- C on O's site near the interface of amorphous HfO2 on amorphous InGa3Zn2O8, 6.8 Å into the amorphous InGa3Zn2O8 from interface 2: r²SCAN (remark: one site in one model; one charge is only metastable; the glass itself may hold the carrier; the same calculation in HSE06 missed its lab check) (0/-1) charge transition level above the a-InGa3Zn2O8 VBM 1.98 eV